formula & theory & interface energy [J/m²] \\
\hline
K contact on GaSb(110) & r2SCAN & -0.63 \\
Ti$_{3}$Ir contact on CdSe(10$\bar{1}$0) & r2SCAN & -0.16 \\